DFT results

Within DFT-r2SCAN, Ta3Nb3W (Cm, monoclinic) is found to have a theoretical density of 13.48 g/cm3, a mean nearest-neighbour (NN) spacing of 2.814 angstrom, a unit-cell edge length a of 10.37 angstrom, a b of 3.273 angstrom, a lattice parameter c of 7.377 angstrom and a lattice angle β of the conventional cell of 98.39 °.